Computed values

Compound, Theory, Newly formed Ir–Si bond distance in product 1 [angstrom], First-product Mayer bond order for the newly created Ir–Si bond, net atomic charge of Ir in the first product by Hirshfeld partitioning [e], Length of the newly formed Si–Cl bond in the second product [angstrom], Second-product Mayer bond order for the newly created Si–Cl bond, net charge on Si in the second product from Hirshfeld population analysis [e]
gas-phase silyl group transfer between IrCl(CO)3 and Si2Cl6 producing Ir(SiCl3)(CO)3 and SiCl4, ωB97X-D3(BJ), 2.40, 0.79, -0.09, 2.02, 1.25, 0.34